- LaAg2Zn10 in #69: DFT-r2SCAN 3d orbital population per Zn atom (occupied states) 10, band center ε_3d − EF of occupied Zn states -7.49 eV